Computed values

Si occupying an interfacial Ti site in the coherent C54 TiSi2(001)/O-terminated α-quartz SiO2(0001) heterostructure, substituting on the most open Ti site, one antisite atom per 0.59 nm², matched at 1:1 surface cells, rotated by 0.1°, SiO2 strained by -2.9% and -3.4%, with a the shortest axis and c the longest by r2SCAN (remark: not checked against measurements; an idealized interface, with no sites tried inside the SiO2) -> solute segregation energy, referenced to a substitutional site in bulk TiSi2 (negative values favour segregation) -2.23 eV
Zn replacing Si at the (011) twin boundary in C54-phase TiSi2, solute coverage of one atom per 1.13 nm², a < b < c setting by PBEsol (remark: not checked against measurements) -> lowest segregation energy, referenced to a substitutional site in bulk TiSi2 (negative values favour segregation) -0.20 eV
Al substituting for Si at the coincidence interface of C54 TiSi2(001) with Si-terminated 3C-SiC(111), one solute atom per 0.59 nm², matched at 3:7 surface cells, rotated by 10.7°, SiC strained by 1.6% and 1%, with a the shortest axis and c the longest by RPBE (remark: not checked against measurements; an idealized interface, with no sites tried inside the SiC) -> lowest segregation energy, referenced to a substitutional site in bulk TiSi2 (negative values favour segregation) -0.80 eV
Al substituting for Si at the coincidence interface of C54 TiSi2(001) with Ru(0001), solute coverage of one atom per 0.79 nm², 1 surface cells matched to 3, twisted by 29.9°, Ru under 2% and 1.4% strain, shortest axis taken as a and longest as c by RPBE (remark: not checked against measurements; an idealized interface, with no sites tried inside the Ru) -> lowest segregation energy, referenced to a substitutional site in bulk TiSi2 (negative values favour segregation) -0.25 eV